orthorhombic BaCl2 in Pnma, (010) surface, 4.7 Å film; DFT-PBEsol; electron affinity: 2.13 eV
wurtzite CdS(101̄0) in P6₃mc, No. 186, film 10.7 angstroms in thickness; DFT-r2SCAN; electron affinity: 4.32 eV [measured: CdS (P63mc): electron affinity 4.5 eV (n-type)]
SrS, thin film exposing the (001) face, ca. 12 Å thick, outermost strontium exchanged for lead; DFT-PBEsol; electron affinity: 3.32 eV
ZrO2 in P42/nmc, (100) surface, 3.6 Å film; DFT-r2SCAN; electron affinity: 2.36 eV [measured: ZrO2 (phase not stated): electron affinity 2.07 eV]